Computed values

[TASK on r2SCAN geometries] R-3c α-Ga2O3 with 1.04% F_O (F concentration 6.5×10²⁰ cm⁻³), periodic charge-neutral doping, pristine r2SCAN lattice constants, SOC not included (remark: not checked against measurements): Fermi level above the conduction band edge = 0.822 eV
[LAK on r2SCAN geometries] GaP:Te (F-43m, [Te] = 1.5×10²¹ cm⁻³, 6.25% of the P sublattice), periodic charge-neutral doping, pristine r2SCAN lattice constants, SOC not included (remark: not checked against measurements): Fermi level above the conduction band edge (undoped host with as many electrons in rigid bands) = 0.308 eV, density of states at the Fermi level (undoped host with as many electrons in rigid bands) = 9.9e+21 per eV per cm³